DFT results

Formula	Case	Functional	Remark	Result
OH-terminated α-cristobalite SiO2(101) with 4.9 single Si-OH groups per nm²	band of the O-H stretch of OH bonded to Hf (the highest in wavenumber of 3 such; one mode per cell) at the reacting site after the step O-Hf(NEtMe)(OH)2* + H2O → O-Hf(OH)3* + HNEtMe (earlier: Hf(NEtMe)4 binds at O-H and loses NEtMe as HNEtMe, then H2O replaces the grafted group's NEtMe with OH, releasing HNEtMe (twice)), slab model with a cell area of 1.6 nm²	r²SCAN+rVV10	such values missed their lab check in r2SCAN+rVV10; the product may have lower forms	harmonic vibrational frequency 3927 cm-1; fundamental frequency in the Morse oscillator model 3742 cm-1; harmonic frequency ω of the deuterated analog (D for H) 2863 cm-1
hydroxylated m-HfO2(-111) (2.3 terminal OH and 2.3 μ-OH per nm²)	band of the symmetric C-H stretch of CH3 bonded to C (2 modes per cell) at the reacting site after the step O-H* + GaEt3 → O-GaEt2* + C2H6, slab model with a cell area of 1.3 nm²	rev-vdW-DF2	such values missed their lab check in r2SCAN+rVV10; the product may have lower forms	ω_harm (intensity-weighted mean) 2899 cm-1